{"compound": "Ti7MoC4", "space_group": "R3m", "system": "neutral Ti interstitial, 24-atom cell", "method": "HSE06", "density of states within about 0.4 eV of the Fermi energy [states/eV per atom]": 0.423}
{"compound": "CdZnSiO4", "space_group": "Cm", "system": "Sb substituting for Zn (3-fold site), 1 in 4", "method": "PET-OMat-S+D3(BJ) (machine-learned potential)", "ΔE_sub [eV]": 1.30}